Simulation summary

1. Cu$_{3}$VS$_{3}$Se [R3m, No. 160]: r2SCAN meta-GGA E$_{form}$ -0.70 eV/atom